Simulation summary

O-terminated TiN(111) (1 ML of O on the sites of the next N layer, with H on one third of the O atoms), Sn atom (in C6H20N3Sn, which has no bond to the surface; bonded to 3 N) of reacted Sn(NMe2)4 (split into C6H20N3Sn (with H2 from the slab, with no bond to the surface) and C2H7N (with H from the slab, with no bond to the surface)), θ = 1.08 nm⁻² by PBEsol ΔSCF on r2SCAN+rVV10 geometries (remark: its lab check passed, but had no case like this; an idealized termination; its calibration, in a metal, may not carry over; other products may be lower; the hole is probably overscreened in this small cell; a charge-transfer final state, so the main line may lie higher) → core-level Sn 3d5/2 binding energy (from the Fermi level, calibrated to one measured line) 486.35 eV
gaseous tin tetraiodide (SnI4), Sn atom (bonded to 4 I), in the isolated-molecule limit by RPBE ΔSCF on r2SCAN+rVV10 geometries (remark: its calibration, in a metal, may not carry over) → core-level Sn 3d5/2 binding energy (from the vacuum level, calibrated to one measured line) 493.54 eV